Simulation summary

Calculations on Zr2FePtSb2 (I-42d, #122) with HSE06+SOC yield a thermopower S (undoped, a direction, 900 K) of 177 μV/K and an undoped c-axis Seebeck coefficient at 900 K of -693 μV/K. Calculations on C15b MgCu4Sn with HSE06+SOC yield an intrinsic Seebeck coefficient at 300 K of 6 μV/K, an intrinsic Seebeck coefficient at 600 K of 11 μV/K and an intrinsic Seebeck coefficient at 900 K of 17 μV/K. Calculations on Ba4BiAsO (I4mm, #107) with r2SCAN+SOC (remark: The undoped crystal's own electrons and holes change the coefficient by 10 μV/K or more up to 10¹⁸ per cm³ at 600 K and up to 10¹⁹ at 900 K, and the second set's often at heavier doping and lower temperature too. Those values hang on the gap, and on giving electrons and holes the same relaxation time. r2SCAN usually makes a gap too narrow. HSE06 gives these bands a gap of 0.70 eV) yield an intrinsic Seebeck coefficient at 300 K of -25 μV/K, an intrinsic Seebeck coefficient at 600 K of -34 μV/K and an intrinsic Seebeck coefficient at 900 K of -45 μV/K. Calculations on Bi2Sb2S3 (R-3m, #166) with HSE06+SOC yield an intrinsic Seebeck coefficient at 300 K of -19 μV/K, an intrinsic Seebeck coefficient at 600 K of -21 μV/K and an intrinsic Seebeck coefficient at 900 K of -36 μV/K. Calculations on Ba2ZrTaS6 (P2_1/c, #14) with HSE06+SOC yield an intrinsic Seebeck coefficient at 300 K of -9 μV/K, an intrinsic Seebeck coefficient at 600 K of -18 μV/K and an intrinsic Seebeck coefficient at 900 K of -27 μV/K. With HSE06+SOC, we obtain for ordered CdTe0.5Se0.5 (P3m1, #156) a thermopower S (undoped, a direction, 600 K) of -259 μV/K, a thermopower S (undoped, a direction, 900 K) of -196 μV/K, an undoped c-axis Seebeck coefficient at 600 K of -707 μV/K and an undoped c-axis Seebeck coefficient at 900 K of -499 μV/K. With HSE06+SOC, we obtain for MgTiN2 (Pnma, #62) an intrinsic Seebeck coefficient at 900 K of 281 μV/K. Calculations on Al2SiO (I-42d, #122) with r2SCAN+SOC (remark: The undoped crystal's own electrons and holes change the coefficient by 10 μV/K or more up to 10²⁰ per cm³ at 300 K, up to 10²¹ at 600 K and up to 10²¹ at 900 K, and the second set's often at heavier doping and lower temperature too. Those values hang on the overlap, and on giving electrons and holes the same relaxation time. r2SCAN can close a real gap. HSE06 gives these bands no gap) yield a thermopower S (undoped, a direction, 300 K) of 23 μV/K, a thermopower S (undoped, a direction, 600 K) of 33 μV/K, a thermopower S (undoped, a direction, 900 K) of 33 μV/K, an undoped c-axis Seebeck coefficient at 300 K of 6 μV/K, an undoped c-axis Seebeck coefficient at 600 K of 8 μV/K and an undoped c-axis Seebeck coefficient at 900 K of 12 μV/K.